[OFR2] MnCoRhSn (space group Pmmm): average volume per atom = 14.2 Å3/atom
[r²SCAN] spinel Sc2MgSe4: average volume per atom = 24.9 Å3/atom
[r²SCAN] CsLiCdTe2 (space group I-4m2): average volume per atom = 34.5 Å3/atom
[MGGAC] ordered AlP0.25As0.75 (space group Amm2): theoretical band-gap energy = 2.16 eV
[r²SCAN+SOC] AuZn5 (space group P-62m), at 2.5 GPa: electronic density of states near the Fermi level (within about 0.2 eV) = 0.156 states/eV per atom
[PET-OMat-S (machine-learned potential)] ordered In0.8Al0.2P0.4As0.6 (space group R3m): second-order elastic constant C44 = 26.03 GPa, Hill-averaged Poisson ratio = 0.269, Vickers hardness predicted by an empirical model = 4.478 GPa, longitudinal wave velocity of the polycrystalline aggregate = 4.450 km s⁻¹, polycrystalline transverse sound velocity = 2.501 km s⁻¹, θD^el = 275.9 K
[Stillinger-Weber (force field)] Cd5ZnSe3Te3 (space group P3m1): lowest zone-center optical phonon frequency (negative if imaginary) = 29.73 cm^-1
[PBEsol+D3] H3S2 (space group P1), at 1.5 GPa: theoretical band-gap energy = 2.41 eV
[GGA-PBEsol] B3As2Sb (space group Imm2) (remark: doubtful): average high-frequency dielectric constant = 10.57, average lattice thermal conductivity at 300 K = 264.7 W/mK, Tr(κL)/3 at 300 K with zero isotopic mass variance = 318.2 W/mK, mean long-wavelength refractive index = 3.251
[r²SCAN] CaAlPO (space group P63mc), on the lattice of CaAlAsO: theoretical Eg (direct) = 3.354 eV
[HSE] Mo3Ru2Cu3 (space group Amm2): theoretical band-gap energy = 0.00 eV
[r²SCAN+rVV10] Mn2CoB2 (space group Cmmm): theoretical band-gap energy = 0.00 eV